1. C4NbTaTi2 (P2/m): r2SCAN density of states at the Fermi energy 0.30 per eV per atom
2. Pd2RhZn3 (P4/mmm): r2SCAN density of states at the Fermi energy 0.21 per eV per atom
3. MgPd6Te (P4/mmm): r2SCAN density of states at the Fermi energy 0.54 per eV per atom
4. Pd2PtCu (Cmcm): r2SCAN density of states at the Fermi energy 1.25 per eV per atom
5. Ba3Bi4In4 (Immm): r²SCAN+rVV10 density of states at the Fermi energy 0.25 per eV per atom
6. CoIrRh2 (Cm): r2SCAN density of states at the Fermi energy 0.98 per eV per atom
7. Hf2Ni6Ge (P-3m1): r2SCAN density of states at the Fermi energy 0.61 per eV per atom
8. Fe5Hf4Ta (P4/mmm): r2SCAN density of states at the Fermi energy 0.41 per eV per atom
9. Dy5Au2Bi (I4/mcm): r2SCAN density of states at the Fermi energy 0.79 per eV per atom
10. CaZnGa4 (Cmcm): r2SCAN density of states at the Fermi energy 0.30 per eV per atom
11. Au3Hf4Mo (P4/mmm): r2SCAN density of states at the Fermi energy 0.79 per eV per atom
12. Ca3NiAu (C2/m): r2SCAN density of states at the Fermi energy 0.66 per eV per atom